W4Pt5Cu (P4/mmm) was studied in r2SCAN meta-GGA, where its principal EFG component Vzz at the Cu site equals 2.72 ×10²¹ V/m², its ηQ(Cu) equals 0.00, its abs(CQ) for Cu equals 14.5 MHz and its maximum copper nuclear quadrupole resonance (NQR) frequency equals 7.24 MHz.
Hf3NiBe2Al3 (P-62m) was studied in r2SCAN meta-GGA, where its principal EFG component Vzz at the Hf site equals -16.2 ×10²¹ V/m², its ηQ(Hf) equals 0.04, its abs(CQ) for Hf equals 1324 MHz, its maximum hafnium nuclear quadrupole resonance (NQR) frequency equals 284 MHz, its principal EFG component Vzz at the Ni site equals -2.04 ×10²¹ V/m² and its ηQ(Ni) equals 0.00.
Ca3Cd2Ga (P-3m1) was studied in r2SCAN meta-GGA, where its principal EFG component Vzz at the Cd site equals -0.97 ×10²¹ V/m², its ηQ(Cd) equals 0.00, its principal EFG component Vzz at the Ga site equals 1.02 ×10²¹ V/m², its ηQ(Ga) equals 0.00, its abs(CQ) for Ga equals 4.23 MHz and its maximum gallium nuclear quadrupole resonance (NQR) frequency equals 2.12 MHz.
Within r²SCAN+rVV10, Cs2(C6HO4Cl2)2(C6H2O4Cl2)·6H2O (P-1) is found to have a principal EFG component Vzz at the Cs site of -5.47 ×10²¹ V/m², a ηQ(Cs) of 0.87, an abs(CQ) for Cs of 0.453 MHz and a maximum cesium nuclear quadrupole resonance (NQR) frequency of 0.089 MHz.
Within r2SCAN meta-GGA, Ba4ZrN4 (P-1) is found to have a principal EFG component Vzz at the Zr site of -7.80 ×10²¹ V/m², a ηQ(Zr) of 0.63, an abs(CQ) for Zr of 33.2 MHz and a maximum zirconium nuclear quadrupole resonance (NQR) frequency of 9.34 MHz.
Within r2SCAN meta-GGA, SrGe2F6 (C2/c) is found to have a principal EFG component Vzz at the Sr site of -4.65 ×10²¹ V/m², a ηQ(Sr) of 0.38, an abs(CQ) for Sr of 34.3 MHz, a maximum strontium nuclear quadrupole resonance (NQR) frequency of 5.65 MHz, a principal EFG component Vzz at the Ge site of -18.6 ×10²¹ V/m² and a ηQ(Ge) of 0.30.
Within r2SCAN meta-GGA, RbTcF5 (C2/c) is found to have a principal EFG component Vzz at the Rb site of -0.77 ×10²¹ V/m², a ηQ(Rb) of 0.45, an abs(CQ) for Rb of 2.49 MHz, a maximum rubidium nuclear quadrupole resonance (NQR) frequency of 1.29 MHz, a principal EFG component Vzz at the Tc site of 18.6 ×10²¹ V/m² and a ηQ(Tc) of 0.04.
Ba3Mg2Au4 (C2/m) was studied in r2SCAN meta-GGA, where its principal EFG component Vzz at the Mg site equals -0.42 ×10²¹ V/m², its ηQ(Mg) equals 0.65, its abs(CQ) for Mg equals 2.01 MHz and its maximum magnesium nuclear quadrupole resonance (NQR) frequency equals 0.564 MHz.
CaCrNb2N4 (Cmcm) was studied in r2SCAN meta-GGA, where its principal EFG component Vzz at the Ca site equals 2.51 ×10²¹ V/m², its ηQ(Ca) equals 0.49, its abs(CQ) for Ca equals 2.47 MHz, its maximum calcium nuclear quadrupole resonance (NQR) frequency equals 0.517 MHz, its principal EFG component Vzz at the Cr site equals 1.97 ×10²¹ V/m² and its ηQ(Cr) equals 0.45.
Within r²SCAN+rVV10, Ca3Br5Cl (Cmmm) is found to have a principal EFG component Vzz at the Cl site of -4.82 ×10²¹ V/m², a ηQ(Cl) of 0.20, an abs(CQ) for Cl of 9.52 MHz and a maximum chlorine nuclear quadrupole resonance (NQR) frequency of 4.79 MHz.
Within r2SCAN meta-GGA, La2Co3CuAs4 (P-4m2) is found to have a principal EFG component Vzz at the La site of -1.38 ×10²¹ V/m², a ηQ(La) of 0.29, an abs(CQ) for La of 6.87 MHz, a maximum lanthanum nuclear quadrupole resonance (NQR) frequency of 1.46 MHz, a principal EFG component Vzz at the Cu site of -0.47 ×10²¹ V/m² and a ηQ(Cu) of 0.00.
Within r2SCAN meta-GGA, Y2ScAg2 (P4/mbm) is found to have a principal EFG component Vzz at the Y site of 1.79 ×10²¹ V/m², a ηQ(Y) of 0.74, a principal EFG component Vzz at the Sc site of 1.24 ×10²¹ V/m², a ηQ(Sc) of 0.00, an abs(CQ) for Sc of 6.60 MHz and a maximum scandium nuclear quadrupole resonance (NQR) frequency of 1.42 MHz.
Within r²SCAN+U, EuCu3Fe4O12 (Im-3) is found to have a principal EFG component Vzz at the Cu site of -13.2 ×10²¹ V/m², a ηQ(Cu) of 0.27, an abs(CQ) for Cu of 70.2 MHz, a maximum copper nuclear quadrupole resonance (NQR) frequency of 35.5 MHz, a principal EFG component Vzz at the Fe site of -0.77 ×10²¹ V/m² and a ηQ(Fe) of 0.91.
Within r2SCAN meta-GGA, La3NiPd2Sn3 (P-62m) is found to have a principal EFG component Vzz at the La site of -2.71 ×10²¹ V/m², a ηQ(La) of 0.66, an abs(CQ) for La of 13.5 MHz, a maximum lanthanum nuclear quadrupole resonance (NQR) frequency of 2.76 MHz, a principal EFG component Vzz at the Ni site of 3.08 ×10²¹ V/m² and a ηQ(Ni) of 0.00.
Within r2SCAN meta-GGA, ordered ScSe0.25S0.75 (P63/mmc) is found to have a principal EFG component Vzz at the Se site of 4.33 ×10²¹ V/m² and a ηQ(Se) of 0.00.
Within r2SCAN meta-GGA, RbSeO2F (P21/m) is found to have a principal EFG component Vzz at the O site of 12.3 ×10²¹ V/m², a ηQ(O) of 0.49, an abs(CQ) for O of 7.60 MHz, a maximum oxygen nuclear quadrupole resonance (NQR) frequency of 2.19 MHz, a principal EFG component Vzz at the F site of 16.0 ×10²¹ V/m² and a ηQ(F) of 0.01.